DFT (r2SCAN) predicts that an O atom (bonded to 1 In, 1 Ga and 1 Zn; 3.45 Å from the defect) at an O vacancy (charge +2; the missing O was bonded to 1 In and 3 Zn; nearest metals Zn at 2.0 Å, Zn at 2.1 Å, In at 2.3 Å, Zn at 2.6 Å and In at 3.2 Å) in amorphous InGaZnO4 (remark: not checked against measurements; a learned potential made the glass; without the cell's charged background, about 0.2 eV higher per unit of positive charge; with the core hole its sign may differ) has an initial-state O 1s binding-energy shift (relative to its element's mean in the defect-free film) of -0.36 eV and an initial-state O 1s binding-energy shift (relative to the same atom without the defect) of 0.07 eV.